Formula, Space group, System, Method, Remark, Substitution energy [eV]
Zr₃Ba₄O₁₀, I4/mmm, "Br atom occupying an O lattice site (site 3 of 4), substituted fraction x = 1/20", HSE06, doubtful: it includes the strain energy of another functional's geometry, 4.50
VAu3, Pmmn, "W substituting for V, 1 in 8", PBEsol, -, 1.66
Al₂ZnSe₄, I4₁/amd, "Te atom occupying a Se lattice site, substituted fraction x = 1/32", AM05, doubtful: it includes the strain energy of another functional's geometry, 0.96
AgNiCo₂, P4/mmm, "Zn atom occupying a Ni lattice site, substituted fraction x = 1/8", r²SCAN, -, -0.38
PtPd9Bi2, P4/mmm, "Ni substituting for Pd (site 2 of 4), 1 in 18", PBEsol, -, 0.67
CuGe₃As₄, Pmn2₁, "P atom occupying an As lattice site (site 1 of 3), substituted fraction x = 1/16", vdW-DF2, doubtful: it includes the strain energy of another functional's geometry, -0.07
Zn₃Zr, Pm-3m, "Sc atom occupying a Zr lattice site, substituted fraction x = 1/8", HSE06, -, 0.04
ordered In₀.₆Ga₀.₄P, Cm, "Al atom occupying an In lattice site (site 1 of 3), substituted fraction x = 1/9", HSE06, doubtful: it includes the strain energy of another functional's geometry, -0.83
NbKO₃, Amm2, "Bi atom occupying a Nb lattice site, substituted fraction x = 1/6", PET-OMat-S (machine-learned potential), -, 6.88
GaSc₃O₆, R-3, "Hf atom occupying a Sc lattice site, substituted fraction x = 1/12", MACE-MPA-0 (machine-learned potential), -, -0.37
Ga₃InP₃Sb, Pmm2, "Sn atom occupying a Sb lattice site, substituted fraction x = 1/4", PET-MAD-S 1.6 (machine-learned potential), -, 0.25
hexagonal GeSb₄Te₇, -, "Ir atom occupying a Ge lattice site, substituted fraction x = 1/4", r2SCAN+rVV10, -, 0.83